A manganese-on-lithium substitution (site 1 of 3) in Li7 O6 Ta1 (R3) (1/14 substitution) was studied in AM05, where its net spin magnetisation per cell equals 4 μB and its maximum atom-resolved spin moment equals 4.209 μB.
Al substituting for Mn in K2MnH6 (Fm-3m) (1 in 4) was studied in LAK, where its net spin magnetisation per cell equals 10 μB and its maximum atom-resolved spin moment equals 3.192 μB.